crystal  symmetry  theory  plasma frequency [eV]  Fermi velocity v<sub>F</sub> (rms) [×10⁵ m/s]  resistivity–mean free path product (ρλ) [×10⁻¹⁶ Ω m²]  minimum plasma frequency [eV]  maximum plasma energy ħω_p [eV]  ρ<sub>0λ</sub> along the best axis [×10⁻¹⁶ Ω m²]
InZn<sub>8</sub>Au<sub>6</sub>  R-3  r²SCAN  6.25  9.71  13.2  6.07  6.33  12.7